Crystal  Space group  Case  Theory  Remark  Result
CdZn3SSe3  No. 8  -  PET-OMat-S (machine-learned potential)  -  lowest optical phonon frequency at Γ (imaginary shown as negative) 43.51 cm^-1
BaSr3Mg2As4  No. 8  -  DFT (PBEsol)  -  K_0 41 GPa
Hg2Cd2Se3Te  Pm  -  Stillinger-Weber (force field)  -  G_VRH 21.73 GPa; Hill-averaged Young's modulus 56.84 GPa; ν (Hill average) 0.308; longitudinal wave velocity of the polycrystalline aggregate 3.343 km s⁻¹; polycrystalline transverse sound velocity 1.762 km s⁻¹; Debye temperature Θ_D from the average sound velocity 190.1 K
In3GaS3Se3  No. 146  biaxial ε_∥ = -2%, (0001) plane  DFT (PBEsol)  -  E_strain 8.270 meV atom⁻¹; mean in-plane stress σ_∥ (positive = tensile) -2.985 GPa
Be2CdZnSe4  No. 156  -  GAM  doubtful  mean electronic dielectric constant ε_∞ 6.487; zero-frequency electronic refractive index (directional average) 2.547
Hf2PtNiGe2  No. 160  -  DFT (PBEsol)  -  calculated direct gap E_g,dir 1.272 eV
CaMoS4  No. 88  -  DFT (PBEsol)  -  average electron effective mass 0.85 m_0
YMoN3  No. 40  -  hybrid DFT (HSE06)  -  lowest optical phonon frequency at Γ (imaginary shown as negative) 79.19 cm^-1
W3Fe5  P4/mmm  at 1.5 GPa  DFT (PBEsol)  -  lowest optical phonon frequency at Γ (imaginary shown as negative) 82.64 cm^-1
SbTe5  P2/m  -  DFT (r2SCAN)  -  mean separation ⟨d⟩ between tellurium and its 6 closest neighbors 3.268 Å
Y2Pt3CuAl2  No. 156  -  DFT (LDA)  -  calculated electronic band gap 0.0 eV
Nb2CSi  No. 31  -  DFT (LDA)  -  average volume per atom 14 A^3/atom
TiAl3-type VPt3  -  biaxial ε_∥ = +2%, (100) plane  BEEF-vdW  -  calculated electronic band gap 0.0 eV
Sc4SbTe4  C2/m  -3% uniaxial strain along [001]  DFT (PBEsol)  -  lowest optical phonon frequency at Γ (imaginary shown as negative) 62.45 cm^-1
BaSrZr2O6  Imm2  -  hybrid DFT (HSE06)  without LO-TO splitting  highest-frequency Γ mode without LO–TO splitting 805 cm^-1
B5N4As  No. 82  -  DFT (PBEsol)  -  C13 147.5 GPa; C33 587.5 GPa; C44 316.3 GPa; ν (Hill average) 0.144; empirically estimated Vickers hardness 41.08 GPa; longitudinal wave velocity of the polycrystalline aggregate 12.38 km s⁻¹
Li2MgHgF6  No. 146  -  QSGW  -  calculated electronic band gap 8.3 eV
TaTi5C4Si2  P3m1  -  DFT (r2SCAN)  -  average volume per atom 12 A^3/atom
Na2ThBr6  P-31m  -  SCAN  -  hole effective mass (harmonic mean over directions) 1.349 m_0
Ga4AlAsBi4  No. 160  -  PET-OMAD-S (machine-learned potential)  -  K_0 43 GPa
BeCd2O3  No. 44  -  r2SCAN+rVV10  doubtful  hole effective mass (harmonic mean over directions) 0.525 m_0
BeZn3S3Se  No. 160  -  DFT (r2SCAN)  -  hole effective mass (harmonic mean over directions) 0.433 m_0
YNiMnZn  No. 160  -  DFT (r2SCAN)  -  average volume per atom 18 A^3/atom
Sr2CdO3  No. 71  -  DFT (r2SCAN)  doubtful  hole effective mass (harmonic mean over directions) 1.175 m_0
CaGa4  No. 139  -  r2SCAN+D3(BJ)  -  E_f -0.4 eV/atom
Ga3In2P4Sb  No. 8  in the Ga3In2As4Sb lattice  SevenNet-0 (machine-learned potential)  without LO-TO splitting  highest-frequency Γ mode without LO–TO splitting 297 cm^-1
TiAg  No. 51  biaxial ε_∥ = -2.4%, (010) plane  DFT (r2SCAN)  doubtful  E_strain 9.600 meV atom⁻¹
AlPS3Se  No. 1  biaxial ε_∥ = +1.6%, (001) plane  DFT (PBEsol)  -  ε_s 8
Y2InSbTe6  No. 8  -  DFT (r2SCAN)  -  average electron effective mass 0.36 m_0
LaAl2LuO6  P3m1  -  DFT (PBEsol)  doubtful: the cell is unstable against strain in DFT  C11 202.1 GPa; C12 134.9 GPa; C13 66.62 GPa; C33 75.62 GPa; C44 53.77 GPa
CaN6  Fddd  -  DFT (PBEsol)  -  ε_s 8
CsKH2  No. 160  -  optB88-vdW  -  E_f -0.3 eV/atom